Calculated properties

[r2SCAN+U] ZnFe2F8 [P-4]: E_f = -2.57 eV per atom
[r2SCAN+rVV10] In3SbS4 [R-3m]: E_f = -0.45 eV per atom